Computed values

## ZnNiSi (#62)
r2SCAN results
states at the Fermi level per eV per atom of its element (Ni 3d): 0.35
states at the Fermi level per eV per atom of its element (Zn 3d): 0.015
states at the Fermi level per eV per atom of its element (Si 3p): 0.26

## Th6Mn23-type Fe23Zr6
r2SCAN results
states at the Fermi level per eV per atom of its element (Zr 4d): 0.51
states at the Fermi level per eV per atom of its element (Fe 3d): 0.49

## RhNb2Ta (#40)
r2SCAN results
states at the Fermi level per eV per atom of its element (Ta 5d): 0.39
states at the Fermi level per eV per atom of its element (Nb 4d): 0.51
states at the Fermi level per eV per atom of its element (Rh 4d): 0.35

## Zn7Rh3 (#12)
r2SCAN results
states at the Fermi level per eV per atom of its element (Rh 4d): 0.37
states at the Fermi level per eV per atom of its element (Zn 3d): 0.007

## CrBeKTe3 (#63)
r²SCAN+rVV10 results
states at the Fermi level per eV per atom of its element (Cr 3d): 0.26
states at the Fermi level per eV per atom of its element (Te 5s): 0.004
states at the Fermi level per eV per atom of its element (Te 5p): 0.17

## NiLa2N3 (#71)
r2SCAN results
states at the Fermi level per eV per atom of its element (La 5d): 0.066
states at the Fermi level per eV per atom of its element (La 4f): 0.031
states at the Fermi level per eV per atom of its element (Ni 3d): 0.36
states at the Fermi level per eV per atom of its element (N 2p): 0.26

## W4V5Nb2 (#2)
r2SCAN results
states at the Fermi level per eV per atom of its element (Nb 4d): 0.69
states at the Fermi level per eV per atom of its element (V 3d): 1.25
states at the Fermi level per eV per atom of its element (W 5d): 0.49

## PdYbAs (#189)
r2SCAN results
states at the Fermi level per eV per atom of its element (Yb 5d): 0.28
states at the Fermi level per eV per atom of its element (Yb 4f): 4.12
states at the Fermi level per eV per atom of its element (Pd 4d): 0.51
states at the Fermi level per eV per atom of its element (As 4s): 0.022
states at the Fermi level per eV per atom of its element (As 4p): 0.46

## InCuPdSc (#216)
r2SCAN results
states at the Fermi level per eV per atom of its element (Sc 3d): 0.91
states at the Fermi level per eV per atom of its element (Pd 4d): 0.24
states at the Fermi level per eV per atom of its element (Cu 3d): 0.13
states at the Fermi level per eV per atom of its element (In 5s): 0.031
states at the Fermi level per eV per atom of its element (In 5p): 0.52

## Rh2Sr3Sb4 (#12)
r²SCAN+rVV10 results
states at the Fermi level per eV per atom of its element (Sr 4d): 0.27
states at the Fermi level per eV per atom of its element (Rh 4d): 0.69
states at the Fermi level per eV per atom of its element (Sb 5s): 0.030
states at the Fermi level per eV per atom of its element (Sb 5p): 0.33

## Pd4CuAl (C2/m)
r2SCAN results
states at the Fermi level per eV per atom of its element (Pd 4d): 0.25
states at the Fermi level per eV per atom of its element (Cu 3d): 0.17
states at the Fermi level per eV per atom of its element (Al 3p): 0.23

## PtZr2Si (#38)
r2SCAN results
states at the Fermi level per eV per atom of its element (Zr 4d): 1.25
states at the Fermi level per eV per atom of its element (Pt 5d): 0.39
states at the Fermi level per eV per atom of its element (Si 3p): 0.22